Simulation summary

At the PET-OMat-S (machine-learned potential) level, KRb3Sn2Zn2 in Pm shows an atomic volume of 39.9 Å³ per atom.
At the DFT (PBEsol) level, CaLa2O6Rh in R-3 shows an atomic volume of 13.4 Å³ per atom.
According to r2SCAN+D4, SSb2Se2 in R-3m has an atomic volume of 26.2 Å³ per atom.
At the DFT (PBEsol) level, Ni4InSn6 in I-42m shows an atomic volume of 19.2 Å³ per atom.